| formula | space group | system | method | net magnetic moment of the simulation cell (spin only) [μ_B] | maximum local spin moment [μ_B] |
|---|---|---|---|---|---|
| Ba3VO5 | I4/mcm | La substitutional on Ba (10-fold site), 1 in every 12 substituted | SCAN+rVV10 | 5 | 1.135 |